When gaseous Co(CO)2(NO)(NMe3) (name: dicarbonyl(nitrosyl)(trimethylamine)cobalt) is calculated with G0W0@ωB97X-D3(BJ)//ωB97X-D3(BJ) (remark: not checked against measurements; spin-contaminated), the binding energy of occupied level 13, counted from the highest, with levels of like energy grouped is 14.5 eV, the binding energy of occupied level 14, counted from the highest, with levels of like energy grouped is 14.6 eV, the binding energy of occupied level 15, counted from the highest, with levels of like energy grouped is 14.8 eV, the binding energy of occupied level 16, counted from the highest, with levels of like energy grouped is 15.1 eV, the binding energy of occupied level 17, counted from the highest, with levels of like energy grouped is 15.4 eV and the binding energy of occupied level 18, counted from the highest, with levels of like energy grouped is 15.7 eV.
We ran G0W0@ωB97X-D3(BJ)//ωB97X-D3(BJ) on gaseous Si2H5(NiPr2) (name: (diisopropylamino)disilane) and found that its binding energy of occupied level 13, counted from the highest, with levels of like energy grouped is 14.8 eV, its binding energy of occupied level 14, counted from the highest, with levels of like energy grouped is 15.0 eV, its binding energy of occupied level 15, counted from the highest, with levels of like energy grouped is 15.6 eV, its binding energy of occupied level 16, counted from the highest, with levels of like energy grouped is 16.2 eV, its binding energy of occupied level 17, counted from the highest, with levels of like energy grouped is 16.9 eV and its binding energy of occupied level 18, counted from the highest, with levels of like energy grouped is 17.9 eV.